First-principles data

At the PBEsol level, Ga4NPSb2 in R3m shows a density of states within about 0.2 eV of the Fermi level of 0.176 states/eV per atom.

According to LDA, GeBiSb3S7 in P3m1 (remark: doubtful: the gap is so narrow that the bands may be crossed or inverted) has a calculated smallest direct gap of 0.079 eV.